Calculations on SrAl2ZrO6 in I-42m with DFT-r2SCAN yield a lowest optical phonon frequency at Γ (imaginary shown as negative) of -233.0 cm⁻¹.